Simulation summary

Crystal	Case	Functional	Remark	E − E_bulk(rutile, P42/mnm) [meV per cation]	ΔE_bulk of the parent crystal vs. rutile (P42/mnm) [meV per cation]
brookite TiO2(010) (Pbca, free-standing slab, 4 cation layers)	indices based on a 9.2 × 5.4 × 5.1 Å unit cell, bare surfaces	LDA on r2SCAN+rVV10 geometries	not checked against measurements; these methods wrongly put other TiO2 phases below rutile	401.7	-31.7